Calculated properties

With r2SCAN, we obtain for an interstitial hydrogen atom adjacent to an interstitial hydrogen atom in rutile (TiO₂) (charge +2, C1 symmetry, atom: the other of the defect's two H, with 1 O and 1 Ti as neighbours) (remark: the perfect host has unstable modes in r2SCAN) a valence angle ∠(O–H–Ti) of 64 °, a d(H···O) to the closest acceptor that O–H points towards of 2.07 Å, a donor–acceptor distance d(O···O) for the closest acceptor faced by O–H of 3.04 Å and a θ(O-H...O) to the closest acceptor in front of the O-H bond of 170 °.